Computed values

At the r2SCAN+rVV10 level, the band of the Si-O stretch of OH bonded to Si (mixed with the motion of the slab's own bonds; the higher in wavenumber of 2 such; 2 modes per cell) at the reacting site after the step O-H* + SiMe2(NMe2)2 → O-SiMe(NMe2)2* + CH4 on amorphous SiO₂ surface with 4.1 OH groups per nm² (1.5 nm² cell) (remark: one small patch, and a learned potential made the glass; the product may have lower forms) shows a fraction of the band's vibrational character from the assigned motion of 69 %. At the HSE06 ΔSCF on r2SCAN geometries level, an O atom (of a hydroxyl; neighbours In at 2.15 Å (which has 5 O), In at 2.30 Å (7 O), In at 2.56 Å (7 O); H at 0.967 Å; 0.97 Å from the defect) at interstitial H (charge -1; as a hydroxyl; nearest metals In at 2.6 Å, In at 2.6 Å, Ga at 2.8 Å, Ga at 2.9 Å and In at 2.9 Å) in non-crystalline In-Ga oxide of metal composition In:Ga = 2:1 (remark: a learned potential made the glass; it may ionize in a larger cell; metals trap two of the electrons, and in HSE06 such forms are almost never as stable as charge +1; includes a lasting rearrangement of the glass; without the cell's charged background, about 0.2 eV higher per unit of positive charge) shows an O 1s core-level binding energy shift relative to the O average in the defect-free film of 0.61 eV. At the harmonic transition-state theory on rev-vdW-DF2 level, the reaction Ru(EtCp)(dmpd)* → Ru(cyclo[C(CHCH3)CHCHCHCH])(dmpd)* + H* on Ru(0001) precovered with 7.5 CO per nm² (1.59 nm² cell, dmpd: 2,4-dimethylpentadienyl) (remark: this method missed its lab check on clean surfaces' barriers; any barrier to entering the layer is left out; may be too fast, as any rise to the separated fragments isn't counted) shows a log10 of the reactive sticking probability at 300 °C, assuming no blocking by the layer of 0.0. According to r2SCAN ΔSCF, a W atom (bonded to 1 H at 1.87 Å, 2 O at 2.03 to 2.08 Å and 6 W at 2.72 to 3.27 Å; bonded to the added H; in the electrode's outer plane that the polarization points away from) at interstitial H (0.9 Å outside the electrode's outer plane that the polarization points away from) in a stack of orthorhombic Hf0.5Zr0.5O2 between W(001) electrodes with 6.0 more O per nm² (remark: atoms' shifts narrowly missed their lab check; one small model of the interface; the stack has a lower, rebuilt form) has a W 4f7/2 core-electron binding energy (CEBE) from the Fermi level, with one-line calibration to experiment of 31.49 eV and a W 4f core-level shift (CLS) referenced to the mean binding energy within the electrode in the absence of the defect of 0.51 eV.